AuCu3-type Bi3La
functional: PBEsol
mean atomic volume: 30.1 A^3/atom